Calculated properties

Formula; Space group; System; Theory; Average electron effective mass [m_e]
monoclinic HfGe2Si3N8; Pm; biaxially strained by +0.8% in the (100) plane; r2SCAN meta-GGA; 0.41
rock-salt SrSe; Fm-3m; -; r2SCAN meta-GGA; 0.39
GaAl7N8; P3m1; at 4.5 GPa; GLLB-SC; 0.35
monoclinic silicon(IV) bromide; P21/c; +0.75% uniaxial deformation along [001]; DFT-LDA; 0.66